* Ag₂SnSe₃ [Imm2, No. 44], Sb_Sn center: r2SCAN+rVV10 with HSE06 band edges charge-state transition level (+/0) referenced to the VBM 0.05 eV, charge-state transition level (+/0) under the CBM 0.06 eV
* Ba2LaAg5S6 [C2/m], Ba on La's site: r2SCAN with HSE06 band edges charge-state transition level (0/-) referenced to the VBM 0.06 eV, charge-state transition level (0/-) under the CBM 2.19 eV